Simulation summary

Within PBE0-D3(BJ)//ωB97X-D3(BJ), the formation of TaI4 and HI from TaI5 and a free H atom via gas-phase abstraction (remark: the same calculation in ωB97M-V missed its lab check on transition metals' reaction enthalpies; strong spin-orbit coupling is left out) is found to have an enthalpy change of the reaction at 298 K of -108.7 kJ mol⁻¹.

Within RPBE//rev-vdW-DF2, the formation of Mo(CO)3* and CO* from Mo(CO)4* on the Mo/N-terminated (001) facet of β-phase Mo2N (remark: this method puts whole depositions too far uphill; a bond is so stretched that an adsorbate may be little more than its pieces; a ligand is bound by another atom than usual) is found to have a ΔE of reaction with adsorbates at infinite separation of 0.05 eV.